When VSnS₃Te (P3m1) is calculated with r2SCAN+D3(BJ), the lattice parameter a is 3.584 Å and the cell parameter along the c axis is 12.29 Å.
When Mn2Fe9Co (P-6m2) is calculated with r2SCAN meta-GGA (remark: not the ground state), the lattice parameter a is 2.574 Å and the cell parameter along the c axis is 26.16 Å.
We ran r2SCAN meta-GGA on Hf₄N₅ (I4/m) and found that its lattice parameter a is 7.159 Å and its cell parameter along the c axis is 4.408 Å.
When an Ag atom occupying a Pt lattice site (Ag_Pt) (10-fold site) in MoPt₂Si₃ (Pmc2₁) (1 in 8) is calculated with r2SCAN meta-GGA, the lattice parameter a is 3.475 Å, the length of lattice vector b is 9.256 Å, the cell parameter along the c axis is 5.530 Å, the average distance from the dopant site to its 10 nearest neighbors is 2.707 Å and the volume change per atom is 0.739 %.
When a Pd atom occupying a Sn lattice site (Pd_Sn) in stannite AZTS (1 in 4) is calculated with r2SCAN meta-GGA, the lattice parameter a is 5.519 Å, the cell parameter along the c axis is 11.77 Å, the average distance from the dopant site to its 4 nearest neighbors is 2.313 Å and the volume change per atom is -2.257 %.
When Cd₅ZnSe₄Te₂ (P3m1) is calculated with r2SCAN meta-GGA, the lattice parameter a is 4.378 Å and the cell parameter along the c axis is 21.60 Å.
When a Pt atom occupying a Cd lattice site (Pt_Cd) in zincblende cadmium monosulfide (1 in 16) is calculated with r2SCAN meta-GGA, the lattice parameter a is 5.863 Å, the average distance from the dopant site to its 4 nearest neighbors is 2.398 Å and the volume change per atom is -1.225 %.
We ran r2SCAN meta-GGA on LiFeO3 (P1) (remark: not the ground state) and found that its lattice parameter a is 4.775 Å, its length of lattice vector b is 4.788 Å and its cell parameter along the c axis is 5.095 Å.